Simulation summary

* a-InGaO (In:Ga = 1:2), H atom (neighbours Ga at 1.63 Å (which has 3 O), In at 2.27 Å (5 O); nearest O at 2.63 and 2.65 Å) at an O vacancy holding one H (charge 0; as H on metal; the missing O was bonded to 3 Ga; nearest metals Ga at 1.6 Å, Ga at 1.9 Å, Ga at 2.3 Å, In at 3.3 Å and In at 3.7 Å): r2SCAN meta-GGA (remark: a learned potential made the glass; it may ionize in a larger cell; this form is never the stable one in HSE06) s-projected atomic spin population (PAW sphere) 0.044 electrons
* Ir diffusion along the (10-11)[1-210] symmetric tilt grain boundary in hcp Ru: RPBE (remark: the same calculation in r2SCAN missed its lab check) segregation energy from the energetically most favorable site in bulk ruthenium (negative if exothermic) -0.01 eV
* bare NiSi(010), in the setting Pnma, whose b is the shortest axis, Cl atom (bonded to Ge) of intact adsorbed GeCl4, coverage 0.89 per nm²: r2SCAN ΔSCF on r2SCAN+rVV10 geometries (remark: not checked against measurements; the thin slab distorts; the surface is metastable, as it has a lower form; partly dissociated, with a bond stretched by over 18%; at best metastable, as a reacted form is lower; a charge-transfer final state, so the main line may lie higher) Cl 2p3/2 binding energy shift relative to Cl bonded to Ge in gas-phase GeCl4 (work function of the adsorbate-free surface added) -3.14 eV, Cl 2p3/2 BE shift due to final-state effects, referenced to Cl bound to Ge in GeCl4 vapor (WF of the adsorbate-free surface added to the BE) -2.37 eV
* intermediate of the gas-phase ligand exchange AlH(CH3)2 + Al(N(CH3)2)3 → Al(N(CH3)2)(CH3)2 + AlH(N(CH3)2)2, 2S+1 = 1, both reactant-side and product-side bonds present: r2SCAN-D4//ωB97X-D3(BJ) (remark: not checked against measurements) enthalpy change from the free reactants at 298 K -175.6 kJ mol⁻¹
* zircon-type ZrSiO4, complex formed by a P-for-Si substitution and a N-for-O substitution, charge -1, spin 1/2, about C1 symmetry, nucleus: O with 1 Si at 1.61 Å and 2 Zr at 2.19 to 2.22 Å, 2.22 Å from the atom with the most spin: r2SCAN on HSE06 geometries (remark: this charge is never the stable one; in a test radical the isotropic part was over 25% off the all-electron value) isotropic part of the ¹⁷O hyperfine tensor 2.06 MHz, ¹⁷O dipolar hyperfine coupling T (A∥ = a_iso + 2T) -1.00 MHz
* monoclinic hafnia [P2_1/c], complex formed by a Cu interstitial and a La-for-Hf substitution, charge -1, spin 1/2, about C1 symmetry, nucleus: Cu with 3 O at 1.94 to 2.23 Å and 4 Hf at 2.59 to 2.77 Å, part of the defect and with the most spin: r2SCAN on HSE06 geometries (remark: transition-metal guests' couplings missed their lab check; this charge is never the stable one; much of the isotropic part may be the PAW potential's error; the orbital term is left out, and may be large) isotropic hyperfine coupling constant a_iso for ⁶³Cu 1929 MHz
* gaseous Mo(cod)(CO)2, name: dicarbonyl(1,5-cyclooctadiene)molybdenum: binary-encounter-Bethe (BEB) theory on G0W0 levels//ωB97X-D3(BJ) (remark: not checked against measurements) total EI cross section (50 eV) 33.6 Å², total EI cross section (70 eV) 35.4 Å², total EI cross section (100 eV) 34.3 Å², total EI cross section (200 eV) 27.3 Å², total EI cross section (500 eV) 16.0 Å², total EI cross section (1000 eV) 9.74 Å²
* Si_i near the SiO2/Si3N4 interface, 2.3 Å into the amorphous Si3N4 from interface 1, bonded to 2 N at charge +2, bonded to 1 N + 3 Si at charge -2, Fermi level at the VBM of amorphous Si3N4, against Si: r2SCAN meta-GGA (remark: one site in one model; not checked against measurements) formation energy (q = 0) 2.52 eV
* F/NH-terminated a-Si3N4 (4.3 F/nm², 4.3 NH/nm²), etch step ClF3(g) → ClF2 (on a further N) + F (on the site's own Si), with none of the surface's bonds parted (the first reaction of ClF3 near the Si-N back bond of (*N)SiF3; once the site has reacted with 2 HF), initial-state d(Si–F) = 1.57, 1.58, 1.58 Å, d(Si–N) = 1.67 Å, 1.16 nm² surface cell: RPBE//r2SCAN+rVV10 (remark: not checked against measurements; its edge-sharing tetrahedra may be unusually reactive; one patch of a glass that a learned potential made; one site of one small amorphous model; the product is barely a minimum; the surface is metastable, as it has a lower form) reaction energy from separated reactants to product -0.26 eV
* clean GaAs (110) facet, reaction H2O(g) → OH* + H* (dissociative adsorption; OH goes to the Ga atom and H to the As atom) at two bonded surface atoms (bare Ga and bare As), 1.35 nm² simulation cell: transition-state theory on RPBE//r2SCAN+rVV10 (remark: r2SCAN+rVV10 missed its lab check on barriers) log10 of the gas-surface reaction rate in s⁻¹ per free site at a reactant gas pressure of 1 Torr and 400 °C -4.5, log10 of the gas-surface reaction rate in s⁻¹ per free site at a reactant gas pressure of 1 Torr and 550 °C -3.2, log10 of the gas-surface reaction rate in s⁻¹ per free site at a reactant gas pressure of 1 Torr and 700 °C -2.2, log10 of the rate constant in s⁻¹ from the adsorbed state at 400 °C 3.5, log10 of the rate constant in s⁻¹ from the adsorbed state at 550 °C 5.2, log10 of the rate constant in s⁻¹ from the adsorbed state at 700 °C 6.5
* amorphous SiO2 structure of typical density obtained via bond-switching moves, reaction Si-O + H2 → Si-H + H-O of one molecule with one Si-O bond, scissile bond of 1.64 Å chosen to give a low-energy product, attacked Si center 4-fold coordinated by O, departing O 2-fold by Si with a bond angle of 143°: PBE0-D3(BJ) on r2SCAN+rVV10 geometries (remark: the same calculation in r2SCAN+rVV10 missed its lab check on reaction energies; the glass is a bond-switching model) energy change on reaction, starting from the free gas and the gas-free glass (negative when favoured) 0.12 eV
* monoclinic Hf0.5Zr0.5O2, space group P21/c, with La on 6.25% and Ta on 6.25% of cation sites, film constrained in plane to the (001) net of the polar phase, biaxially strained by +2%, own lowest-energy orientation, alloy modeled by one Hf14Zr14La2Ta2O64 SQS: HSE06 on r2SCAN+rVV10 geometries (remark: not checked against measurements) energy relative to the polar orthorhombic Pca2_1 film -78.7 meV per formula unit
* Ir(111)-(2×2) with 0.25 ML of O in fcc sites, Mo atom (bonded to 5 Cl, and to O of the surface) of intact adsorbed MoCl5, surface coverage 0.98 nm⁻²: PBEsol ΔSCF on r2SCAN+rVV10 geometries (remark: not checked against measurements; may be in another magnetic state; at best metastable, as a reacted form is lower; a bond of the surface opens; less sure for a transition metal in a compound) vacuum-referenced Mo 3d5/2 binding-energy shift from Mo bonded to 6 C in gas-phase molybdenum hexacarbonyl (using the adsorbate-free surface's work function) 0.37 eV
* α-calcium fluoride, complex formed by a La-for-Ca substitution and a La-for-Ca substitution, ground-state configuration in each charge state: r2SCAN meta-GGA (remark: the supercell may bias an open shell's anisotropy; not checked against measurements) P_min (q = +1, EF at VBM), lowest principal value of the elastic dipole tensor Pij (P > 0 for expansion) 10.4 eV, intermediate principal component of the defect elastic dipole in charge state +1, Fermi energy at the valence-band maximum, positive for a defect that expands the host 12.4 eV, highest principal component of the elastic dipole tensor, P_max (charge state +1, Fermi level at the valence band maximum, positive for expansion of the host) 14.3 eV
* c-boron nitride, H interstitial, total spin moment of 1 μB in the 0 charge state and 0 μB in the -1 charge state, with a metastable structure in the -1 charge state: HSE06 + one-dimensional multiphonon theory (remark: such values missed their lab check badly, and real capture can be far faster) direct multiphonon-emission cross section for conduction-band electron capture at room temperature, q = 0 6.6e-14 cm², direct multiphonon-emission cross section for conduction-band electron capture at 150 K, q = 0 9.4e-14 cm², direct multiphonon-emission cross section for conduction-band electron capture at 450 K, q = 0 5.3e-14 cm², direct multiphonon rate coefficient for electron capture at room temperature into the defect with initial charge q = 0 1.2e-06 cm³/s, thermal activation energy of σn near 300 K, electron capture at q = 0 -0.01 eV
* a-GaZnO (Ga:Zn = 1:1), O atom (bonded to 2 Ga and 2 Zn at 1.87 to 2.10 Å), quenched structure 8, no defects: HSE06 on r2SCAN geometries (remark: such values missed their lab check; a learned potential made the glass) electric quadrupole coupling constant C_Q of the O-17 nucleus -2.12 MHz
* Si dangling bond (backed by two Si and one Ge) with added F near the interface of nitrided SiO2 on Si0.75Ge0.25(110) strained to Si, within Si0.75Ge0.25, 0.7 Å from interface no. 1: HSE06 hybrid DFT (remark: one site in one model; the site was built around H, so may be tight; a lower structure may be missing; not checked against measurements) dissociation energy for release of a free F atom, defect charge q = 0 in both initial and final states 5.59 eV, binding energy (BE) relative to gas-phase atomic F (EF − E_VBM = 0 in Si0.75Ge0.25, positive means bound) 5.59 eV, energy cost of removing the bound F as a free atom with EF at mid-gap of Si0.75Ge0.25 5.59 eV, E_bind(F) (isolated-atom reference, exothermic positive, EF = E_CBM of Si0.75Ge0.25) 5.38 eV
* initially bare Si(100), with buckled dimers (p(2×2)), then modified (added Br: 13.5 per nm²), recoil ejection of SiBr3 from the surface, kick along the outward normal to the group SiBr3 as a whole, which has 1 Si-Si bond to the surface and whose Si lies 2.04 Å below the highest atom, 1.18 nm² cell at 0 K, one trajectory after a recoil of 2.562 eV, the departing fragment being the kicked atoms with any ligands that hung on them, less any that have broken away: r2SCAN molecular dynamics E_kin,n of the outgoing fragment at 39.58 fs 2.09 eV, E_kin,n of the outgoing fragment at 83.3 fs 1.40 eV, E_kin,n of the outgoing fragment at 146.89 fs 0.55 eV, E_kin,n of the outgoing fragment at 337.68 fs 0.07 eV, E_kin,n of the outgoing fragment at 476.79 fs 0.24 eV, E_kin,n of the outgoing fragment at 596.03 fs 0.28 eV
* adsorbed In atom (In_ad) on free-standing monolayer 1T-SnSe2: dielectric-dependent range-separated hybrid r2SCAN charge state with the lowest formation energy at midgap EF 1 e, q_max (stable charge states) 1 e, smallest stable q (signed) 0.00 e
* N on O's site with added H near the interface of amorphous Al2O3 on amorphous In3GaZn2O8, 6.9 Å into the amorphous In3GaZn2O8 from interface 1: TASK (remark: one site in one model; a metastable level in HSE06; the glass itself may hold the carrier; includes a wider rearrangement of the stack; an unsure charge correction; its depth differs with its charge; the same calculation in HSE06 missed its lab check) thermodynamic transition level ε(+5/+4) relative to the valence band maximum of amorphous In3GaZn2O8 1.54 eV
* (0001) surface of AlN with three fluorine atoms for every four outermost aluminum atoms, C atom (bonded to 3 H and Si) of intact adsorbed SiMe3Cl, surface coverage 1.00 nm⁻²: r2SCAN ΔSCF on r2SCAN+rVV10 geometries (remark: its lab check passed, but had no case like this; the slab has an unscreened polarization field; the slab's own field lowers the top's lines by roughly 0.55 eV against the substrate's; at best metastable, as a reacted form is lower; a bond of the surface opens) binding energy Eb of the carbon 1s level with respect to the vacuum level of the surface without adsorbates (calibrated to one measured line) 290.73 eV
* diamond (carbon), substitutional Ni impurity, charge 0, spin 1, about C3v symmetry, nucleus: Ni with 4 C at 1.76 to 1.77 Å, part of the defect and with the most spin: PBEsol on HSE06 geometries Voronoi atomic spin population ρ 0.723 electrons
* the reactant complex of the gas-phase ligand exchange NbHF4 + AlH3 → NbH2F3 + AlH2F, singlet: ωB97X-D3(BJ) S_rel (298 K, 1 bar, separated reactants as zero) -151.1 J/(mol K), length of the extra niobium-aluminum bond connecting the two reaction partners 2.86 angstrom, Mayer bond order of the additional Nb–Al bond between the two reactants 0.41, length of the extra hydrogen-aluminum bond connecting the two reaction partners 1.71 angstrom, Mayer bond order of the additional H–Al bond between the two reactants 0.44, Hirshfeld group charge Q of the atoms originating from the first reactant 0.02 e
* amorphous 2:3:1 indium-gallium-zinc oxide, O atom (neighbours Ga at 1.89 Å (which has 4 O), Zn at 2.02 Å (4 O), Zn at 2.04 Å (4 O), In at 2.13 Å (5 O); 2.64 Å from the defect) at an O vacancy (charge +2; the missing O was bonded to 2 In and 2 Ga; nearest metals Ga at 2.2 Å, In at 2.4 Å, In at 2.5 Å, Ga at 3.0 Å and Ga at 3.3 Å): LAK on r2SCAN geometries (remark: such values missed their lab check; a learned potential made the glass) electric quadrupole coupling constant C_Q of the O-17 nucleus 3.40 MHz, quadrupole asymmetry parameter η 0.57
* Si_Ga near the SiO2/GaN heterointerface on the polar faces, 3.3 Å into the GaN from interface 1, the Ga face, (0001), of GaN against SiO2, at a site bonded to 4 N, Fermi level at the VBM of GaN, against Si and α-Ga: HSE06 hybrid DFT (remark: one site in one model; a hybrid's energy for a metal is a doubtful reference; not checked against measurements) formation energy (q = +1) -3.15 eV, formation energy (q = 0) -0.20 eV, formation energy (q = -1) 3.40 eV
* a-GaZnO (Ga:Zn = 1:5), O atom (bonded to 4 Zn; to 5 Zn without the defect; 1.77 Å from the defect) at interstitial H (charge +1; as a hydroxyl; nearest metals Zn at 2.5 Å, Zn at 2.5 Å, Zn at 2.6 Å, Zn at 2.8 Å and Zn at 2.9 Å): LAK on r2SCAN geometries (remark: such values missed their lab check; a learned potential made the glass; includes a lasting rearrangement of the glass; the sign means little, as η is near 1) electric quadrupole coupling constant C_Q of the O-17 nucleus 3.38 MHz
* reaction Al(C2H5)(dmap)* → Al(C2H5)* + dmap* on Al/Cu-terminated η2-CuAl(001) (axes b < c < a), dmap: 1-dimethylamino-2-propoxide: harmonic transition-state theory on optB88-vdW//rev-vdW-DF2 (remark: the same calculation in rev-vdW-DF2 missed its lab check on barriers; DFT didn't follow the whole path) log10 k_fwd (s⁻¹) at 200 °C 3.0, log10 k_fwd (s⁻¹) at 300 °C 4.7, log10 k_fwd (s⁻¹) at 400 °C 6.0, log10 of the backward rate constant in site⁻¹ s⁻¹ at 300 °C and unit coverages 6.8
* single substitutional Ir impurity in the surface plane of W(100): rev-vdW-DF2 (remark: this method missed its lab check on pure metals) energy to replace one tungsten atom with iridium using the elemental solids as reservoirs -1.06 eV, ΔE_seg (this site minus the equivalent site at 4.6 Å depth) -1.53 eV
* Sr-Sn co-doped wurtzite GaN with 8.33% Sr and 8.33% Sn on the cation sites, zero stress, single Ga40Sr4Sn4N48 SQS, monodomain state: HSE06 hybrid DFT (remark: the same calculation in r2SCAN+rVV10 missed its lab check) piezoelectric strain constant d33 3.5 pm/V, piezoelectric strain constant d31 -1.8 pm/V, piezoelectric strain constant d15 -4.1 pm/V, thin-film piezoelectric coefficient d33,f along c, substrate-clamped 2.41 pm/V
* hexagonal GaPtZr [P-62m]: r2SCAN meta-GGA (remark: not checked against measurements; the lattice has imaginary phonons at 295 K in one or more functionals) AFS (sum of spin-up and spin-down) 11.0 Å⁻², Fermi velocity averaged over the Fermi surface 5.89 ×10⁵ m/s, density of states at the Fermi level 0.210 states/(eV atom)
* hexagonal lanthana [P-3m1], complex formed by an O-site vacancy and a Sr-for-La substitution, charge 0, spin 1/2, on the O site with 6 La at a mean 2.73 Å, about Cs symmetry, nucleus: La with 7 O at 2.35 to 2.73 Å, 3.82 Å from the atom with the most spin, mean of 2 alike: r2SCAN on HSE06 geometries (remark: the isotropic part lacks core polarization) isotropic HFCC for lanthanum-139 10.8 MHz, b(¹³⁹La) (A∥ = a_iso + 2b) 0.19 MHz
* H-covered Si(001)-2×1, strained by −1.5% in its plane, neutral Bi atom on Si's site, 2.29 nm² simulation cell: HSE06-D3(BJ)//r2SCAN+rVV10 (remark: r2SCAN+rVV10 missed its lab check; its electronic state is in doubt; the dopant has lost some of that site's bonds) E_seg, 9th → 1st (outermost) layer (negative if favorable) -0.25 eV